First-principles data

When interstitial Zr in orthorhombic ZrSrO3 (Pnma, no. 62) (at the chemical potential limit most favorable to the defect) is calculated with r²SCAN with HSE06 band edges (remark: further charges may be stable), the formation energy with the Fermi level at midgap is -0.72 eV.